compound  case  functional  remark  fraction of the bulk out-of-plane polarization retained at the center of the film [%]
ferroelectric t-PbTiO₃(001) (P4mm) between (001)-oriented chromium plates with no voltage across them  16 cation planes thick, ending in TiO2 below and PbO above, bcc Cr strained to fit the film, abrupt single-domain model, polarized away from the top interface  r2SCAN+rVV10  not checked against measurements; carriers spilled into the film in r2SCAN+rVV10, so barriers and fields reflect a pinned band edge, not the interface  97
ferroelectric o-phase (Pca21) ZrO₂ (001) layer between two grounded W (110) contacts  8 cation planes thick, bcc W strained to fit the film, abrupt single-domain model, polarization counted from cubic fluorite, with 1/2 O added and 1/2 H added for each outermost cation at its top interface, polarized toward the top interface  r2SCAN+rVV10  not checked against measurements  94
a shorted capacitor of polar (Pca21) ZrO2 (001) between Ti-ended TiC(111) electrodes  8 cation planes thick, rock-salt TiC strained to fit the film, abrupt single-domain model, polarization counted from cubic fluorite  r2SCAN+rVV10  not checked against measurements; the film became distorted at an interface  98
ferroelectric t-PbZr₀.₅Ti₀.₅O₃(001) (P4mm) between (001)-oriented vanadium plates with no voltage across them  16 cation planes thick, ending in (Zr,Ti)O2 below and PbO above, ordered alloy, bcc V strained to fit the film, single domain, polarized away from the top interface  r2SCAN+rVV10  not checked against measurements; the electrode is strained by up to 5.3%; an interface reacted; carriers spilled into the film in r2SCAN+rVV10, so barriers and fields reflect a pinned band edge, not the interface  85
MFM capacitor of tetragonal (P4mm) PbZr₀.₅Ti₀.₅O₃ (001) with its Ni-terminated NiAl(001) top and bottom electrodes shorted  17 cation planes thick, ending in (Zr,Ti)O2, ordered alloy, CsCl-type NiAl strained to fit the film, abrupt single-domain model  r2SCAN+rVV10  not checked against measurements; carriers spilled into the film in r2SCAN+rVV10, so barriers and fields reflect a pinned band edge, not the interface  87
a shorted capacitor of wurtzite Al0.75Y0.25N (0001) between C-ended TaC(111) electrodes  8 cation planes thick, ordered alloy with zigzag chains of the rarer cation, rock-salt TaC strained to fit the film, abrupt single-domain model  r2SCAN+rVV10  not checked against measurements; the electrode is strained by up to 6.2%  104
w-Zn₀.₆₇Mg₀.₃₃O(0001) capacitor (Pd(111) electrodes, shorted, V = 0)  tFE = 8 cation layers, ordered alloy (minority-cation zigzag chains), Pd (fcc) strained to the FE, abrupt interfaces, single domain  r2SCAN+rVV10  not checked against measurements  100